Computed values

compound  case  theory  perpendicular kinetic energy E_⊥ of OH at 54.62 fs [eV]  perpendicular kinetic energy E_⊥ of OH at 65.12 fs [eV]
rearranged form of hydroxylated hexagonal La2O3(0001), with OH  recoil ejection of OH from the surface, COM kick to OH along the outward normal, E_recoil = 6.239 eV, 2 O-La bonds to slab, group's O at depth 0.76 Å from topmost atom, A_cell = 1.20 nm², T = 0 K, one run  r²SCAN molecular dynamics  2.14  1.87